First-principles data

r²SCAN+rVV10 gives the band of the Si-O stretch of OH bonded to Si (mixed with the motion of the slab's own bonds; the lower in wavenumber of 2 such; 4 modes per cell) at the reacting site before the step O-H* + SiMe3(NEt2) → O-SiMe2(NEt2)* + CH4 on OH-terminated amorphous SiO2 (4.1 OH nm⁻²) (slab model with a cell area of 1.5 nm²) (remark: such values missed their lab check in r2SCAN+rVV10; one small patch, and a learned potential made the glass) a harmonic vibrational frequency of the band's lowest mode of 917 1/cm, a maximum harmonic wavenumber among the band's modes of 998 1/cm, a harmonic wavenumber ν̃ probed by a surface-normal electric field of 992 1/cm and an infrared absorption wavenumber (harmonic approx., in-plane field) of 952 1/cm.
r²SCAN+rVV10 gives the band of the Si-O stretch of OH bonded to Si (mixed with the rock of CH3 bonded to Si; 2 modes per cell) at the reacting site after the step O-H* + SiMe3(NMe2) → O-SiMe3* + HNMe2 on fully OH-covered Si-face 4H-SiC(0001) surface (one OH on each surface Si) (slab model with a cell area of 1.0 nm²) (remark: an idealized termination; the product may have lower forms) a harmonic vibrational frequency of the band's lowest mode of 861 1/cm, a maximum harmonic wavenumber among the band's modes of 879 1/cm, a harmonic wavenumber ν̃ probed by a surface-normal electric field of 878 1/cm and an infrared absorption wavenumber (harmonic approx., in-plane field) of 864 1/cm.
r²SCAN+rVV10 gives the band of the antisymmetric deformation of CH3 bonded to Pt (4 modes per cell) at the reacting site after the step Pt(MeCp)Me3 → Pt(MeCp)Me2* + Me* on Ru(0001), with a quarter layer of O in hcp hollows (2×2) (slab model with a cell area of 1.0 nm²) (remark: such values missed their lab check in r2SCAN+rVV10; the product may have lower forms) a harmonic vibrational frequency of the band's lowest mode of 1431 1/cm and a maximum harmonic wavenumber among the band's modes of 1457 1/cm.
r²SCAN+rVV10 gives the band of the symmetric C-H stretch of CH3 bonded to Si (3 modes per cell) at the reacting site after the step SiMe3(NMe2) → SiMe3* + NMe2* on (2×1)-O on W(110), 0.5 ML, threefold hollow adsorption (slab model with a cell area of 1.1 nm²) (remark: such values missed their lab check in r2SCAN+rVV10; the product may have lower forms) a harmonic vibrational frequency of the band's lowest mode of 2998 1/cm and a maximum harmonic wavenumber among the band's modes of 3018 1/cm.